DFT results

[r²SCAN] Al3Co4Si (P4/mmm): heat of formation = -0.54 eV per atom
[SevenNet-0+D3(BJ) (machine-learned potential)] AgCaSeCl (R-3m): heat of formation = -1.50 eV per atom
[LAK] TaSiGe (P3212): heat of formation = -0.20 eV per atom
[r²SCAN] RhIrHfMg (F-43m): heat of formation = -0.91 eV per atom
[LDA] In2Na2S3Te (C2): heat of formation = -0.83 eV per atom
[GGA-PBEsol] V2PbSrO8 (P-3): heat of formation = -2.19 eV per atom
[mBEEF] Rh3InBa2O8 (R3m): heat of formation = -1.72 eV per atom
[r²SCAN] PdBaGe3 (I4mm): heat of formation = -0.59 eV per atom
[r2SCAN+rVV10] HfZrSe2Te2 (P-3m1): heat of formation = -1.28 eV per atom
[r²SCAN] NiW3Ta2 (R-3m): heat of formation = 0.07 eV per atom
[GGA-PBEsol] Co3ScC (Pm-3m): heat of formation = -0.37 eV per atom
[r²SCAN] GaHg2CuTeSe2S (P1): heat of formation = -0.36 eV per atom
[SOGGA] Ru2MoW (P4/mmm): heat of formation = 0.07 eV per atom
[mBEEF] CaSi3Ge (Fmm2) (remark: doubtful: it includes the strain energy of another functional's geometry): heat of formation = 0.05 eV per atom
[PET-OMAD-S (machine-learned potential)] Zn3Mg2S5 (I-4m2): heat of formation = -1.05 eV per atom
[r²SCAN] Ti2S (P-3m1): heat of formation = -1.08 eV per atom
[PBEsol+D3(BJ)] In2Al5As4Bi3 (R3m) (remark: doubtful: it includes the strain energy of another functional's geometry): heat of formation = -0.02 eV per atom
[SevenNet-l3i5+D3(BJ) (machine-learned potential)] lanthanum orthoniobate (I41/a): heat of formation = -3.13 eV per atom
[PET-OMAD-S (machine-learned potential)] CuCd5 (P4/mmm): heat of formation = 0.02 eV per atom
[HSE] ScPt2Sn (P4/mmm): heat of formation = -0.98 eV per atom
[PET-OMat-S (machine-learned potential)] Rb2CP2 (C2/m): heat of formation = -0.18 eV per atom
[HSE] HfNa2TeO6 (R-3): heat of formation = -2.11 eV per atom
[r²SCAN] CaBa2B2Se4S2 (P-1): heat of formation = -1.46 eV per atom
[HSE] YSc5N6 (P-3m1) (remark: doubtful: it includes the strain energy of another functional's geometry): heat of formation = -2.06 eV per atom
[optB88-vdW] ZnVNb2 (P4/mmm) (remark: doubtful: it includes the strain energy of another functional's geometry): heat of formation = 0.00 eV per atom
[PET-OMat-S (machine-learned potential)] Ni4V3Nb (I4mm): heat of formation = -0.14 eV per atom
[PET-MAD-S 1.6 (machine-learned potential)] Au2Ca2AsSb (P3m1): heat of formation = -0.93 eV per atom
[r²SCAN] SnCdS2 (P4/mmm): heat of formation = -0.55 eV per atom
[GGA-PBEsol] AgK2OI (P4/mmm): heat of formation = -1.07 eV per atom
[r²SCAN] Sc4Ru3Ir (Im-3m): heat of formation = -0.74 eV per atom
[LDA] Rb2SnCd2Te4 (C2/m): heat of formation = -0.61 eV per atom
[r²SCAN] RbSrMgIn (F-43m): heat of formation = 0.03 eV per atom